| Compound | Symmetry | Case | Theory | Surface energy [J/m²] |
|---|---|---|---|---|
| tetragonal CaCo2Si2 (105) | I4/mmm | no spin | r²SCAN | 1.6 |
| hexagonal SrPtSn (11-20) | P-62m | - | PBEsol | 0.9 |
| Re3CoSi4 | R3 | (11-23) surface, no spin | r²SCAN | 2.5 |
| hexagonal VRu3Ir2 (11-20) | P-62m | - | r²SCAN | 3.0 |
| tetragonal Nb2OsB2 (111) | P4/mnc | - | r²SCAN | 3.1 |
| trigonal Ti2Fe3Zn (11-20) | P-3m1 | - | r²SCAN | 2.0 |
| monoclinic LiAgMg2Pd(PO4)2(SO4) | C2/c | (110) face | r²SCAN+rVV10 | 0.8 |
| NiTh(BO3)2 | R-3 | (10-14) surface | r²SCAN+U | 0.8 |